revTPSS predicts that Co5IrMo2 in Amm2 has a magnetic moment of 0.32 μB/atom. DFT (PBEsol) gives MnPtRuSn in F-43m (at 4 GPa) a magnetic moment of 1.17 μB/atom. mBEEF gives LaMnSbO6 in P312 (-1% biaxial strain in the (0001) plane) a magnetic moment of 0.33 μB/atom. DFT (PBEsol) gives MnPd3Zn4 in P4/mmm a magnetic moment of 0.35 μB/atom. HSE06+SOC predicts that Ge8H24N6NiO4 in P-1 has a magnetic moment of 0.05 μB/atom. HISS predicts that Au3GaMn in P2_1/m has a magnetic moment of 0.92 μB/atom. PBEsol+SOC predicts that CoZn in Pmmn has a magnetic moment of 0.61 μB/atom. hybrid DFT (HSE06) gives TaMoCo4 in P-3m1 a magnetic moment of 1.56 μB/atom. hybrid DFT (HSE06) predicts that C2MnW in P6_3/mmc (in the unit cell of MnWN2) has a magnetic moment of 0.75 μB/atom. PBE+U predicts that O9RbV4 in Ama2 has a magnetic moment of 0.21 μB/atom. rMS-RPBEl gives MnSe3Ta in P2_1/m a magnetic moment of 0.00 μB/atom. WC predicts that CaLa2MnO6 in R-3 has a magnetic moment of 0.30 μB/atom. DFT (r2SCAN) predicts that AgAuCo6In4 in P3m1 has a magnetic moment of 0.85 μB/atom. PBEsol+SOC gives CaCoNiGe2 in I-4m2 (-1% biaxial strain in the (001) plane) a magnetic moment of 0.12 μB/atom. rVV10 gives C12H11Cl3CoN6 in P-1 a magnetic moment of 0.09 μB/atom. DFT (r2SCAN) gives CuMn4Pt2Zn in C222 a magnetic moment of 0.01 μB/atom.